When an isolated pair of neutral Sc and Au atoms (lowest electronic state found, relative to the separate atoms) is calculated with scalar-relativistic r²SCAN (remark: not checked against measurements), the interaction energy at a separation of 0.7 Å is 706.8 eV, the interaction energy at a separation of 0.8 Å is 413.1 eV, the interaction energy at a separation of 0.9 Å is 249.3 eV, the interaction energy at a separation of 1 Å is 154.4 eV, the interaction energy at a separation of 1.1 Å is 97.11 eV and the interaction energy at a separation of 1.2 Å is 61.40 eV.
We ran scalar-relativistic ωB97M-V on the iron–technetium neutral-atom pair in isolation (lowest electronic state found, relative to the separated-atom limit) (remark: not checked against measurements) and found that its interaction energy at a separation of 0.25 Å is 11323.4 eV, its interaction energy at a separation of 0.3 Å is 7317.5 eV, its interaction energy at a separation of 0.35 Å is 4895.7 eV, its interaction energy at a separation of 0.4 Å is 3411.0 eV, its interaction energy at a separation of 0.45 Å is 2434.5 eV and its interaction energy at a separation of 0.5 Å is 1780.8 eV.
When the aluminum–manganese neutral-atom pair in isolation (lowest electronic state found, relative to the separated-atom limit) is calculated with scalar-relativistic CCSD(T) (remark: not checked against measurements), the interaction energy at a separation of 0.45 Å is 909.0 eV, the interaction energy at a separation of 0.5 Å is 671.2 eV, the interaction energy at a separation of 0.6 Å is 393.7 eV, the interaction energy at a separation of 0.7 Å is 248.6 eV, the interaction energy at a separation of 0.9 Å is 100.0 eV and the interaction energy at a separation of 1 Å is 62.12 eV.
We ran scalar-relativistic PBE0 on an isolated pair of neutral Kr and Rh atoms (lowest electronic state found, relative to the separate atoms) (remark: not checked against measurements) and found that its interaction energy at a separation of 0.7 Å is 786.6 eV, its interaction energy at a separation of 0.8 Å is 487.7 eV, its interaction energy at a separation of 0.9 Å is 302.8 eV, its interaction energy at a separation of 1 Å is 187.5 eV, its interaction energy at a separation of 1.1 Å is 117.6 eV and its interaction energy at a separation of 1.2 Å is 74.79 eV.
When the neon–palladium neutral-atom pair in isolation (lowest electronic state found, relative to the separated-atom limit) is calculated with scalar-relativistic CCSD(T) (remark: not checked against measurements), the interaction energy at a separation of 0.25 Å is 5284.5 eV, the interaction energy at a separation of 0.3 Å is 3445.7 eV, the interaction energy at a separation of 0.35 Å is 2371.5 eV, the interaction energy at a separation of 0.4 Å is 1702.6 eV, the interaction energy at a separation of 0.45 Å is 1243.4 eV and the interaction energy at a separation of 0.5 Å is 908.3 eV.
When the aluminum–bromine neutral-atom pair in isolation (lowest electronic state found, relative to the separated-atom limit) is calculated with scalar-relativistic PBE0 (remark: not checked against measurements), the interaction energy at a separation of 1.1 Å is 56.80 eV, the interaction energy at a separation of 1.2 Å is 37.91 eV, the interaction energy at a separation of 1.3 Å is 24.37 eV, the interaction energy at a separation of 1.4 Å is 14.74 eV, the interaction energy at a separation of 1.5 Å is 8.021 eV and the interaction energy at a separation of 1.6 Å is 3.424 eV.
When the boron–platinum neutral-atom pair in isolation (lowest electronic state found, relative to the separated-atom limit) is calculated with scalar-relativistic PBE0 (remark: not checked against measurements; lacks spin-orbit coupling, which matters here), the interaction energy at a separation of 1.4 Å is -1.732 eV and the interaction energy at a separation of 1.5 Å is -3.925 eV.
When the indium–barium neutral-atom pair in isolation (lowest electronic state found, relative to the separated-atom limit) is calculated with scalar-relativistic Hartree-Fock (remark: not checked against measurements), the interaction energy at a separation of 1.4 Å is 67.45 eV, the interaction energy at a separation of 1.5 Å is 48.30 eV, the interaction energy at a separation of 1.6 Å is 34.91 eV, the interaction energy at a separation of 1.8 Å is 18.62 eV, the interaction energy at a separation of 2 Å is 9.980 eV and the interaction energy at a separation of 2.2 Å is 5.280 eV.
When the selenium–barium neutral-atom pair in isolation (lowest electronic state found, relative to the separated-atom limit) is calculated with scalar-relativistic r²SCAN (remark: not checked against measurements), the interaction energy at a separation of 2.2 Å is -2.469 eV and the interaction energy at a separation of 2.4 Å is -4.051 eV.
When the tin–tantalum neutral-atom pair in isolation (lowest electronic state found, relative to the separated-atom limit) is calculated with scalar-relativistic CCSD(T) (remark: not checked against measurements; lacks spin-orbit coupling, which matters here), the interaction energy at a separation of 1.1 Å is 180.6 eV, the interaction energy at a separation of 1.2 Å is 118.8 eV, the interaction energy at a separation of 1.3 Å is 78.32 eV, the interaction energy at a separation of 1.4 Å is 51.69 eV, the interaction energy at a separation of 1.5 Å is 34.12 eV and the interaction energy at a separation of 1.8 Å is 8.642 eV.
We ran scalar-relativistic MP2 on an isolated pair of neutral Ag and I atoms (lowest electronic state found, relative to the separate atoms) (remark: not checked against measurements) and found that its interaction energy at a separation of 1.6 Å is 17.16 eV, its interaction energy at a separation of 1.8 Å is 5.204 eV, its interaction energy at a separation of 2 Å is 0.039 eV, its interaction energy at a separation of 2.2 Å is -2.051 eV and its interaction energy at a separation of 2.4 Å is -2.716 eV.
We ran scalar-relativistic MP2 on the argon–rubidium neutral-atom pair in isolation (lowest electronic state found, relative to the separated-atom limit) (remark: not checked against measurements) and found that its interaction energy at a separation of 2.6 Å is 0.721 eV, its interaction energy at a separation of 2.8 Å is 0.369 eV, its interaction energy at a separation of 3 Å is 0.198 eV, its interaction energy at a separation of 3.25 Å is 0.101 eV and its interaction energy at a separation of 3.5 Å is 0.058 eV.